Simulation summary

clean amorphous HfO<sub>2</sub> after addition of HCl at 7.5 nm⁻², recoil ejection of HfCl4 from the surface, collective kick of the HfCl<sub>4</sub> unit (shared ligands in) along the surface normal, outward, 2 Hf–Cl and 2 Cl–Hf bonds to the surface, Hf at −2.09 Å relative to the highest atom, 1.19 nm² cell, 0 K
functional: r2SCAN
remark: a learned potential made the glass
mean Bader charge of the Hf bonded to it (before the kick): 2.58 e